FePt$_{3}$ (space group I4/mmm, No. 139), +1.5% equibiaxial strain in (001), other strain components zero by PBEsol+DMFT => largest persistent d-electron local moment in the paramagnet 2.819 μ_B, highest instantaneous on-site magnetic moment of the d electrons 2.981 μ_B
SiSn (space group I-4) by HSE06 => cell parameter a 9.447 angstrom, c lattice constant 5.985 angstrom, ρ$_{calc}$ 4.563 g/cm³, average distance from each atom to its closest neighbor 2.511 angstrom, shortest Sn nearest-neighbour distance 2.599 angstrom, d$_{max}$ from Sn to its first coordination shell 2.782 angstrom
Mo4Se3 (space group R-3m) by PET-OMAD-S (machine-learned potential) => E$_{f}$ 0.1 eV per atom
C$_{22}$H$_{10}$Cl$_{4}$N$_{2}$ (space group P$\bar{1}$, No. 2) by HSE06+D3(BJ) => computed band-gap energy 2.1 eV